formula	symmetry	method	theoretical smallest direct gap [eV]
Sr3AsBr3	Pm-3m	HSE06	2.284
tetragonal K<sub>2</sub>TlInCl<sub>8</sub>	I-4	r2SCAN	3.052
tetragonal LiBiTi<sub>2</sub>O<sub>6</sub>	P4mm	PBE0	5.304
tetragonal NaHSe	I4mm	HSEsol	2.967